Compound, Space group, Functional, Cohesive energy correction ΔE_coh from AFQMC [eV per atom]
gamma-silver(I) iodide, -, AFQMC on cohesion (against r²SCAN), 0.12
As2TeSe2, C2/m, AFQMC on cohesion (against r²SCAN+rVV10), -0.10
PbSnS2, Pmc21, AFQMC on cohesion (against r²SCAN+rVV10), -0.01
Ruddlesden–Popper Cs2PbBr4, -, AFQMC on cohesion (against r²SCAN+rVV10), -0.01
aluminium niobate, "C2/m, No. 12", AFQMC on cohesion (against r²SCAN), 0.04
CdIn2GeN4, "I-42m, No. 121", AFQMC on cohesion (against r²SCAN), 0.12
CaAl2Ge2O8, "P-3, No. 147", AFQMC on cohesion (against r²SCAN), -0.02
LiCuIn2S4, "I-4, No. 82", AFQMC on cohesion (against r²SCAN), 0.08
CaCd2As2, "P-3m1, No. 164", AFQMC on cohesion (against r²SCAN+rVV10), -0.33
Li2AgF3, "P-3m1, No. 164", AFQMC on cohesion (against r²SCAN+rVV10), -0.12
Li2BaGeSe4, I-42m, AFQMC on cohesion (against r²SCAN+rVV10), -0.08
MgZn3S4, P-43m, AFQMC on cohesion (against r²SCAN+rVV10), -0.14
LiBF4, P3121, AFQMC on cohesion (against r²SCAN), -0.02
BiAlTeO6, P312, AFQMC on cohesion (against r²SCAN), -0.02
Rb2SiCl6, "Fm-3m, No. 225", AFQMC on cohesion (against r²SCAN+rVV10), 0.00
BeGeN2, "Pna21, No. 33", AFQMC on cohesion (against r²SCAN), 0.03